{"formula": "diamond cubic Si", "sg": "Fd-3m", "case": "interstitial Tc, charge -1, spin 1, about Td symmetry, nucleus: Si with 4 Si at 2.35 to 2.36 Å, 8.17 Å from the atom with the most spin, mean of 12 alike", "xc": "PBEsol on HSE06 geometries", "remark": "sensitive to the k-mesh; the isotropic part lacks core polarization", "isotropic hyperfine interaction with the ²⁹Si nucleus [MHz]": -3.75, "anisotropic ²⁹Si hyperfine constant b (A∥ = a + 2b) [MHz]": -0.22}